Simulation summary

Calculations on a surface O atom (bonded to H, and to C of the adsorbate; donating an H bond to O; 1.2 Å above the adsorbate-free surface's top heavy atom) beside reacted CO2 (turned into CHO3 (with OH from the slab, on In and Zn)) on amorphous InGaZnO4 with 6.9 OH per nm² (coverage 0.86 per nm²) with PBEsol ΔSCF on r2SCAN+rVV10 geometries (remark: its lab check passed, but had no case like this; one small patch, and a learned potential made the glass; the surface is metastable, as it has a lower form; other products may be lower) yield a core-level O 1s binding energy (from the vacuum level of the adsorbate-free surface, calibrated to one measured line) of 538.03 eV and a core-level O 1s binding-energy shift (relative to the substrate's own line) of 3.38 eV.
With r2SCAN on r2SCAN+rVV10 geometries, we obtain for Pb in place of Hf at the 180° domain wall on (010) in polar orthorhombic (Pca21) Hf0.5Zr0.5O2 (with the tetragonal pattern reversed and the polar layers in register, which is locally Pbca, cations ordered in planes that alternate along c, charge 0, defect at (0, 0, 0) of the non-polar parent's cell, one defect per 53 Å² of wall, wall moving with oxygen crossing the cation plane) (remark: not checked against measurements) a barrier for the wall to step through the defect (easier direction) of 0.833 eV, a barrier for the wall to step through the defect (harder direction) of 0.867 eV, a highest overall climb for the wall to pass the defect (easier direction) of 0.852 eV, a highest overall climb for the wall to pass the defect (harder direction) of 0.867 eV and a barrier for the same area of wall without the defect of 0.774 eV.